DFT results

At the r2SCAN level, orthorhombic NaCuZrSe₂S in Cmcm shows a distance to the next valence band of 0.23 eV. According to r²SCAN+rVV10, hexagonal K₃Sr₃AlP₄ in P6₃mc has a distance to the next valence band of 0.10 eV. According to r²SCAN+rVV10, RbVOCl4 in C2 has a distance to the next valence band of 0.20 eV. At the r²SCAN+rVV10 level, rhombohedral Na₃Nd₃ZrSe₈ in R-3m shows a distance to the next valence band of 0.00 eV. According to r²SCAN+rVV10, triclinic C₁₀H₁₇N₃O₆ in P-1 has a distance to the next valence band of 0.60 eV. According to r2SCAN, orthorhombic PrSiP₃ in Pna2₁ has a distance to the next valence band of 0.00 eV. At the r²SCAN+rVV10 level, CsLiLa2Se4 in Cmcm shows a distance to the next valence band of 0.00 eV. According to r²SCAN+rVV10, monoclinic C₅H₁₂ClNO in P2₁/c has a distance to the next valence band of 0.00 eV. At the r2SCAN level, tetragonal LiLaOS in P4/nmm shows a distance to the next valence band of 0.00 eV. According to r2SCAN, tetragonal LaY(AsO₄)₂ in I-4 has a distance to the next valence band of 0.00 eV. According to r²SCAN+rVV10, orthorhombic CuP₄S₃I in Cmce has a distance to the next valence band of 0.04 eV. At the r²SCAN+rVV10 level, Sr4BiPO in I4mm shows a distance to the next valence band of 0.00 eV. At the r2SCAN level, monoclinic AgV₃O₈ in P2₁/m shows a distance to the next valence band of 0.00 eV. At the r2SCAN level, orthorhombic Rb₂MoO₃(SeO₃) in Pnma shows a distance to the next valence band of 0.00 eV. At the r²SCAN+rVV10 level, trigonal W₂MoTe₄Se₂ in P3m1 shows a distance to the next valence band of 0.16 eV. At the r²SCAN+rVV10 level, rhombohedral CsKGa₂Cl₈ in R-3 shows a distance to the next valence band of 0.00 eV. At the r²SCAN+rVV10 level, rhombohedral In₂SeS in R3m shows a distance to the next valence band of 1.16 eV. According to r2SCAN, tetragonal NaAcTe₂O₈ in I-4 has a distance to the next valence band of 0.00 eV. According to r2SCAN, monoclinic PdP₂O₆ in C2/c has a distance to the next valence band of 0.00 eV. According to r2SCAN, tetragonal KTl₂LuF₆ in I4/m has a distance to the next valence band of 0.03 eV. At the r²SCAN+rVV10 level, C14H17N3O3 in P-1 shows a distance to the next valence band of 0.20 eV. At the r2SCAN level, cubic Tl₃InF₆ in Fm-3m shows a distance to the next valence band of 2.14 eV. According to r²SCAN+rVV10, orthorhombic C₅H₉N₂O₈Sm in C222₁ has a distance to the next valence band of 0.00 eV. At the r²SCAN+rVV10 level, triclinic C₁₁H₂₁AlO₆ in P-1 shows a distance to the next valence band of 0.24 eV.